DFT results

[DFT-r2SCAN] SnGeMoO6 (P42nm), at 600 K: size of cubic forces relative to harmonic forces in per cent for classical thermal motion = 19, percentage of the inverse lifetime of heat-carrying phonons due to four-phonon collisions = 5, coherence contribution to lattice thermal conductivity in percent = 18